Hf2Zr2SnS10 (C2/m), sheet, 2 layers
functional: TM
valence band maximum below the vacuum level: 6.58 eV

ordered Sn0.25Ge0.75 (I-42d, No. 122), (110)-oriented surface, 8.3 Å layer with hydrogen surface passivation
functional: r2SCAN
valence band maximum below the vacuum level: 4.58 eV